First-principles data

Crystal & Symmetry & Method & Intrinsic electrical conductivity in the a direction divided by the relaxation time at 900 K [×10¹⁸ per Ω m s] & Conductivity-to-relaxation-time ratio (undoped, b direction, 900 K) [×10¹⁸ per Ω m s] & σc/τ (undoped, 900 K) [×10¹⁸ per Ω m s] \\
\hline
orthorhombic CsSnPS4 & Pnma & r2SCAN with spin–orbit coupling & 2.5e-06 & 1.2e-05 & 7.2e-05 \\